Calculated properties

At the r²SCAN level, tetragonal Be₁₉Rh₄₀Si₂₁ (I4/m) shows a bulk modulus B of 253 GPa.